Simulation summary

With transition-state theory on RPBE with r²SCAN+rVV10's prefactor, we obtain for a single Ru adatom on Cu(100) with Mg in a quarter of its top layer (remark: not checked against measurements; the adatom is metastable, as it's lower once it enters or rearranges the surface; the added element's arrangement is assumed; the prefactor is assumed, and may be tenfold off; only a scale, as the barrier is under 3 kT) a per-path rate constant for adatom exchange with a surface atom at 25 °C of 1e+12 s⁻¹, a per-path rate constant for adatom exchange with a surface atom at 100 °C of 1.4e+12 s⁻¹, a per-path rate constant for adatom exchange with a surface atom at 250 °C of 2e+12 s⁻¹ and a per-path rate constant for adatom exchange with a surface atom at 400 °C of 2.4e+12 s⁻¹.

Calculations on a single Ru adatom on W(110) with Ag in a quarter of its top layer with transition-state theory on RPBE with r²SCAN+rVV10's prefactor (remark: not checked against measurements; the added element's arrangement is assumed; the prefactor is assumed, and may be tenfold off) yield a per-path rate constant for adatom exchange with a surface atom at 25 °C of 3.3e-10 s⁻¹, a per-path rate constant for adatom exchange with a surface atom at 100 °C of 9.2e-06 s⁻¹, a per-path rate constant for adatom exchange with a surface atom at 250 °C of 1.1 s⁻¹ and a per-path rate constant for adatom exchange with a surface atom at 400 °C of 680 s⁻¹.